compound	space group	case	theory	remark	result
Si(OSiH3)3-Cl + OH⁻ (aqueous Si–Cl cleavage, cluster model of residual Cl in SiO2)	-	3 more waters included explicitly, 1 mol dm⁻³ etchant, proceeds directly with no adduct	ωB97M-V/C-PCM//B3LYP-D4	this method missed its lab check	Δ‡G at 25 °C (greatest increase from the reactants or any preceding local minimum) 46.4 kJ/mol; log10 of the per-bond transition state theory rate in s⁻¹ at 25 °C in 1 M etchant 4.7
single Pd atom on freestanding 1H-WSe2 monolayer with two adjacent Se column vacancies (four Se atoms missing)	-	-	rev-vdW-DF2 on r²SCAN+rVV10 geometries	not checked against measurements; leaving the opening costs more	energy barrier for passing through the monolayer from the landing site 1.54 eV
isolated neutral Al–In diatomic system	-	lowest electronic state identified	scalar-relativistic r²SCAN	-	energy of the highest occupied orbital at an internuclear distance of 1.1 Å -5.38 eV; energy of the highest occupied orbital at an internuclear distance of 1.2 Å -5.45 eV; energy of the highest occupied orbital at an internuclear distance of 1.3 Å -5.50 eV; energy of the highest occupied orbital at an internuclear distance of 1.4 Å -5.54 eV; energy of the highest occupied orbital at an internuclear distance of 1.5 Å -5.59 eV; energy of the highest occupied orbital at an internuclear distance of 1.6 Å -5.47 eV
perovskite SrHfO3 with 1 Al and 1 Ta both substituting for Hf per 8 formula units	-	most stable of the configurations tested, unstressed P-1 structure	r²SCAN+rVV10	not checked against measurements	mean Al–X distance (X = bonded atom) 1.961 Å; d_min of Al bonds 1.932 Å; effective coordination number of Al 5.9; maximum atomic displacement of Al relative to its ideal position 0.00 Å; maximum atomic displacement of O relative to its ideal position 0.50 Å
beta-Ga2O3	C2/m	La on Ga's site, octahedral Ga site, neutral, averaged over directions	r²SCAN + T-matrix and Boltzmann transport	this method missed its lab check	threshold defect concentration (10% decrease in lattice thermal conductivity κ_lat, 300 K) 1.6e+19 cm^-3; threshold defect concentration (50% decrease in lattice thermal conductivity κ_lat, 300 K) 2.7e+20 cm^-3
aqueous conversion of [Fe(C6H4NO2)(H2O)4]²⁺ (octahedral, sextet, ligand bound by 1 carboxyl O and 1 ring N) to [Fe(C6H5NO2)(OH)(H2O)4]²⁺ (octahedral, sextet, ligand bound by 1 carboxyl O, protonated at ring N)	-	balanced by liquid water; ligand, in any protonation state: picolinate	LC-ωPBE-D3(BJ)/SMD//B3LYP-D4 with no outer waters	not checked against measurements	ΔG⦵ at 25 °C 10.9 kJ/mol
the gas-phase dissociation AcOH⁺ → HOCO⁺ + CH3	-	parent molecule: acetic acid	ωB97M-V//ωB97X-D3(BJ)	not checked against measurements	dissociation energy at 0 K 1.61 eV
In-Ga-Zn oxide (amorphous, 2:1:1 metal atomic ratio)	-	O atom (bonded to 1 In, 1 Ga and 1 Zn; 2.94 Å from the defect) at an O vacancy holding one H (charge -1; as H on metal; the missing O was bonded to 2 In and 2 Zn; nearest metals Zn at 1.5 Å, Zn at 2.1 Å, In at 2.5 Å, In at 2.5 Å and In at 2.9 Å)	r2SCAN	such values missed their lab check; a learned potential made the glass; it may ionize in a larger cell; metals trap two of the electrons, and in HSE06 such forms are almost never as stable as charge +1; includes a lasting rearrangement of the glass	¹⁷O quadrupolar coupling constant C_Q 5.25 MHz; quadrupolar asymmetry 0.41
the gas-phase ion-pair formation e⁻ + Mo(O)HCl → MoHCl⁺ (rearranged) + O⁻ + e⁻	-	-	ωB97M-V//ωB97X-D3(BJ)	not checked against measurements; unsure, as CCSD(T) disagrees	0 K thermochemical threshold energy 13.10 eV
W(110) (clean surface)	-	reaction HfCl4 → HfCl3* + Cl* at a full inhibitor layer of butyl(dimethylamino)dimethylsilane (bound by SiMe2(nBu)(NMe2) → SiC8H20N* + ½ H2; 2.0 per nm²), less one molecule per cell,, A = 1.48 nm² per cell	r²SCAN+rVV10	not checked against measurements	energy change of reaction from isolated reactants to adsorbed products -2.61 eV
a free-standing (101) film of 5 cation layers cut from tetragonal (P42/nmc) Hf0.5Zr0.5O2	-	indexed on a 3.6 × 3.6 × 5.2 Å cell, Hf and Zr in alternate planes, with 1 × (O replaced by 2 Cl) on each face per 45 Å² cell	r²SCAN+rVV10	the same calculation in HSE06 missed its lab check; the k-mesh can miss a band edge	depth of the bulk valence band maximum below the average of the two surface vacuum levels 8.73 eV
*CH2NH → *CH2N + *H over Rh(111)	-	-	optB88-vdW//rev-vdW-DF2	not checked against measurements	ΔE_rxn (species adsorbed separately) -0.14 eV
α-PbO2-type (TiO2)_8 cell with In occupying 1 and V occupying 1 of the Ti positions	-	stress-free, lowest-energy arrangement identified	PBEsol	the same calculation in r2SCAN+rVV10 missed its lab check; these methods wrongly put other TiO2 phases below rutile; the α-PbO2-type cell's phonons weren't tested	ΔE_tot w.r.t. the rutile-type phase -44.3 meV per formula unit
gas-phase reaction ZrCl3(OEt) → ZrHCl3 + MeCHO	-	-	ωB97M-V//PBE0-D3(BJ)	not checked against measurements; the saddle lies below the separated products	ΔH^‡(298 K), single step 209.1 kJ/mol; one-step activation free energy at 298 K and 1 bar 210 kJ/mol; one-step activation free energy at 500 K and 1 bar 209 kJ/mol; one-step activation free energy at 700 K and 1 bar 208 kJ/mol
α-quartz SiO2(0001) with 9.7 geminal silanols per nm², after replacing 9.7 OH per nm² by Cl	-	removal of one surface atom as SiCl4(g), 1.44 nm² cell	rev-vdW-DF2//r²SCAN+rVV10	not checked against measurements; a rebuilt layer, which a real surface needn't reach; an upper bound	ΔE_removal at the most favorable site found, with any ligands drawn from the surface 0.04 eV
one Ir atom on free-standing graphene with a six-atom hole (one ring) whose 6 rim atoms are replaced by O	-	-	HSE06+rVV10 on r²SCAN+rVV10 geometries	the same calculation in r2SCAN+rVV10 missed its lab check; a lower state that displaces an atom of the sheet isn't counted	E_sheet + E_free atom − E_sheet+atom at the most stable site 1.87 eV; energy of the most strongly bound site measured from the adatom state on the pristine sheet -0.70 eV
bond scission in CCHCHC* to give CHCHC* and a carbon adatom on Ir(111) with a pre-existing oxygen adlayer of 3.9 atoms per nm²	-	in-plane cell area 1.03 nm²	r²SCAN+rVV10//rev-vdW-DF2	not checked against measurements	ΔE_rxn (species adsorbed separately) 0.76 eV
homogeneous gas reaction in which HfF4 and Si2H6 swap ligands to yield HfHF3 and SiH3SiH2F	-	-	PW6B95-D3(BJ)//ωB97X-D3(BJ)	not checked against measurements	molar reaction enthalpy Δ_rH at T = 298 K 97.9 kJ/mol
a-InGaZnO4 obtained at a quenching rate of 270 K ps⁻¹	-	O atom (bonded to 2 Ga and 1 Zn; 3.61 Å from the defect) at an O vacancy (charge 0; the missing O was bonded to 2 In and 1 Ga; nearest metals In at 1.7 Å, In at 2.1 Å, Ga at 2.4 Å, Ga at 3.1 Å and Ga at 3.4 Å)	HSE06 on r²SCAN geometries	such values missed their lab check; a learned potential made the glass; the structure isn't a minimum in HSE06	¹⁷O quadrupolar coupling constant C_Q 5.32 MHz
Al on Mo's site in a stack of amorphous Al2O3 between Mo(110) electrodes	-	in the electrode's outer plane at interface 1, at a site bonded to 3 Al + 10 Mo, 8.9×10¹³ per cm²	r2SCAN	one site in one model	distance from the Al atom to its nearest bonded neighbour, Mo 2.71 Å; Q_Bader(Al) 0.84 e
Si(111), with one CH3 on each top Si atom	-	etch step (*Si)3Si(CH3) + H2O(g) → (*Si)2Si(CH3)(OH) + *SiH (H2O breaking the Si-Si back bond), 1.15 nm² cell	rev-vdW-DF2//r²SCAN+rVV10	not checked against measurements	ΔE_ads prior to reaction (< 0 when bound) -0.11 eV; E_rxn (product minus isolated reactants) 0.80 eV
Cu	Fm-3m	B trapped at a vacancy	r²SCAN+rVV10 on rescaled r²SCAN geometries	not checked against measurements	base-10 logarithm of the number of vacancies per host atom needed to bind half of the boron atoms at 100 °C -19.6; base-10 logarithm of the number of vacancies per host atom needed to bind half of the boron atoms at 400 °C -11.8; base-10 logarithm of the number of vacancies per host atom needed to bind half of the boron atoms at 800 °C -8.2
bare a-HfO2	-	HfCl4 adsorbed, A = 1.19 nm² per cell	transition-state theory on optB88-vdW//r²SCAN+rVV10	not checked against measurements; one patch of a glass that a learned potential made; the adsorbed molecule has a nearly broken bond	Arrhenius activation energy for molecular desorption (250 °C) 3.30 eV; lg(k_des/s⁻¹), molecular desorption, T = 150 °C -22.2; lg(k_des/s⁻¹), molecular desorption, T = 250 °C -14.6; lg(k_des/s⁻¹), molecular desorption, T = 350 °C -9.5; lg(k_des/s⁻¹), molecular desorption, T = 450 °C -5.9
Cl_i in a-In-Ga-Zn-O (In:Ga:Zn = 1:2:1)	-	at a site where it relaxes in charge state -1 to a chloride ion with one Cl–Zn bond of 2.31 Å and two Cl–In bonds of 2.96 and 2.99 Å, Fermi level at the CBM, relative to ½Cl2	HSE06 (relaxed in HSE06)	a learned potential made the glass; not checked against measurements; one site in one model	E_form, charge state -1 -1.71 eV
w-aluminium nitride	-	Al vacancy (V_Al), charge 0, spin 3/2, about C3v symmetry, nucleus: Al with 4 N at 1.86 to 1.89 Å, 1.86 Å from the atom with the most spin, mean of 6 alike	HSE06	the isotropic part lacks core polarization	smallest-magnitude principal value of the ²⁷Al hyperfine tensor -7.62 MHz; intermediate-magnitude principal component of A(²⁷Al) -8.72 MHz; principal ²⁷Al hyperfine coupling of largest magnitude -8.83 MHz
Ru(0001) (clean surface)	-	dichlorobis(cyclopentadienyl)hafnium adsorbed on a full inhibitor layer of acetylacetone (enol) (bound by Hacac → C5H7O2* + ½ H2; 2.5 per nm²), A = 1.57 nm² per cell	transition-state theory on rev-vdW-DF2//r²SCAN+rVV10	not checked against measurements; with estimated vibrations	Arrhenius activation energy for molecular desorption (250 °C) 0.73 eV; lg(k_des/s⁻¹), molecular desorption, T = 150 °C 9.0; lg(k_des/s⁻¹), molecular desorption, T = 250 °C 10.7; lg(k_des/s⁻¹), molecular desorption, T = 350 °C 11.8
dissociative electron attachment to gas-phase CHBr3 yielding H⁻ and CBr3	-	-	CCSD(T)//ωB97X-D3(BJ)	not checked against measurements	0 K thermochemical threshold energy 3.25 eV
elementary step MoO2Br2* + SiCl3* → MoO2Br* + SiBrCl3* on Si-terminated Mo3Si(110)	-	-	RPBE//rev-vdW-DF2	this method puts whole depositions too far uphill; an adsorbed state has a lower form, perhaps behind a barrier	ΔE_rxn (species adsorbed separately) 0.77 eV
the reaction HF* → F* + H* on Mo(110) precovered with 10.7 O per nm²	-	1.12 nm² cell	harmonic transition-state theory on optB88-vdW//rev-vdW-DF2	the same calculation in rev-vdW-DF2 missed its lab check on clean surfaces' barriers; the layer has a lower arrangement that the search missed	log10 of the forward rate constant in s⁻¹ at 200 °C 5.7; log10 of the forward rate constant in s⁻¹ at 300 °C 7.0; log10 of the forward rate constant in s⁻¹ at 400 °C 7.9; log10(reaction probability per collision from the gas) at 300 °C, site blocking by the layer ignored -4.7
reaction Al(iPr-amd)Cl2* → Al(iPr-amd)Cl* + Cl* on Al/Ni-terminated NiAl(110)	-	iPr-amd: N,N'-diisopropylacetamidinate	rev-vdW-DF2	-	length of the breaking Al-Cl bond in the transition state 3.10 Å; magnitude of the imaginary frequency at the transition state in the rigid-slab approximation 31 cm-1; Bader charge on the adsorbate in the transition state (net) -0.40 e; ΔZPE‡ (forward) -0.03 eV
HfO2/SiO2 (IL)/Si(001)	-	Si atom (bonded to 3 Si at 2.39 to 2.44 Å; 0.0 Å from the defect's centre; 0.2 Å into the Si from the Si/SiO2 interface at the channel's upper face) at a Si dangling bond (backed by three Si) (charge -1; 0.2 Å into the Si from the Si/SiO2 interface at the channel's upper face) in a stack	HSE06 ΔSCF	atoms' shifts narrowly missed their lab check; one small model of the interface; the frozen core made Si's shifts 12% too large in test molecules	Si 2p CLS vs. the average BE inside defect-free Si -1.24 eV
one Pd atom on free-standing monolayer 1H-MoSe2 with a vacancy of one Mo and three of its Se neighbours (cut from the upper face)	-	at the transition state for passing through	r²SCAN+rVV10	-	deformation energy, E_def, of the 2D sheet 0.34 eV